First-principles data

Compound & Space group & Method & Result \\
\hline
KMgCuS$_{2}$ & P2/c & PBEsol & V/N 23 Å³/atom \\
AgCd$_{2}$AlSe$_{4}$ & I$\bar{4}$2m & HSE06 & ΔE$_{f}$ -0.8 eV/atom \\